| Compound | Symmetry | Theory | Volume [Å³ per atom] |
|---|---|---|---|
| tetragonal ordered Zr0.5Ti0.5Au4 | P4/m | r2SCAN+rVV10 | 17.2 |